Computed values

DFT-r2SCAN run on tetragonal ZnMn2CrN (P4/mmm, no. 123) finished: ⟨q_Bader⟩(Cr) = 0.75 e, ⟨q_Bader⟩(Mn) = 0.73 e, ⟨q_Bader⟩(Zn) = -0.50 e, ⟨q_Bader⟩(N) = -1.70 e
DFT-r2SCAN run on monoclinic PbSHBr (C2/m, no. 12) finished: r2SCAN band gap without spin-orbit coupling = 2.46 eV